Simulation summary

Compound, Symmetry, Case, Theory, Calculated smallest direct gap [eV]
Pb3S2Se(100) surface, Immm, 8.4 Å slab, hybrid DFT (HSE06), 1.954
K2CdSbH(010) surface, P21/m, 9.6 Å slab, HSEsol, 1.953
SrHOI(010) surface, Pnma, 4.2 Å slab, hybrid DFT (HSE06), 5.077
BaAlSnH, P3m1, "(11-20) surface, 11.4 Å film", hybrid DFT (HSE06), 1.018